Simulation summary

With r2SCAN meta-GGA, we obtain for InSb (space group F-43m) doped with 9.0×10²⁰ cm⁻³ Si occupying 6.25% of the In sublattice (neutral dopant repeated periodically, cell clamped at the dopant-free r2SCAN+rVV10 lattice, SO coupling ignored) (remark: not checked against measurements) a number of conduction-band electrons per donor of 1.
Calculations on ZnO (P63mc) with Mo on 6.25% of the Zn sites (2.6×10²¹ cm⁻³) (periodic array of neutral dopants, at the undoped r2SCAN lattice, site symmetry m, no spin-orbit coupling) with TASK on r²SCAN geometries (remark: not checked against measurements; another form is close in energy, and other methods may prefer it; one dopant per cell can't show mixed charge states; dopant states pin the Fermi level, so the carrier count is an estimate) yield a number of conduction-band electrons per donor of 0.76.
With HSE06 on r²SCAN geometries, we obtain for wurtzite CdS (P6₃mc) in which 2.78% of the Cd sites hold Al, a dopant density of 5.5×10²⁰ cm⁻³ (neutral dopant repeated periodically, cell clamped at the dopant-free r2SCAN+rVV10 lattice, SO coupling ignored) (remark: not checked against measurements) a number of conduction-band electrons per donor of 1 and a calculated undoped host band gap of 2.215 eV.
With LAK on r²SCAN geometries, we obtain for the monoclinic β polymorph of Ga2O3 (C2/m) with O-site I doping (site fraction 5.56%, dopant density 3.2×10²¹/cm³) (neutral dopant array, 3 Ga nearest neighbours (1 tetrahedral), unrelaxed cell (undoped r2SCAN lattice), SOC off) (remark: not checked against measurements) a number of conduction-band electrons per donor of 1.
With TASK on r²SCAN geometries, we obtain for crystalline InAlP2 (P-4m2) with 3.4×10²⁰ cm⁻³ of Si impurities at 3.12% Al-site occupancy (ordered alloy, periodically repeated neutral dopants, lattice constants fixed at the undoped r2SCAN values, no SOC) (remark: not checked against measurements) a number of conduction-band electrons per donor of 1.
Calculations on crystalline InGaZnO4 (R3m) at a substitutional As doping level of 1.4×10²¹/cm³ (Zn-site fraction 11.1%) (crystal with separate Ga and Zn layers, periodic neutral impurities, cell held at the host r2SCAN lattice, point group 1 at the dopant, SOC neglected) with TASK on r²SCAN geometries (remark: not checked against measurements; another form is close in energy, and other methods may prefer it; one dopant per cell can't show mixed charge states) yield a number of conduction-band electrons per donor of 1.
With TASK on r²SCAN geometries, we obtain for anatase TiO2 (I41/amd) with Cl/(Cl+O) = 1.56% (9.1×10²⁰ cm⁻³) (neutral dopant superlattice, lattice fixed at the undoped r2SCAN value, C_s site, without SOC) (remark: not checked against measurements; another form is close in energy, and other methods may prefer it) a number of conduction-band electrons per donor of 1.
With HSE06 on r²SCAN geometries, we obtain for rutile GeO2 (P42/mnm) with Cl on 3.12% of the O sites (2.2×10²¹ cm⁻³) (periodic array of neutral dopants, at the undoped r2SCAN lattice, no spin-orbit coupling) (remark: not checked against measurements) a number of conduction-band electrons per donor of 1 and a calculated undoped host band gap of 3.719 eV.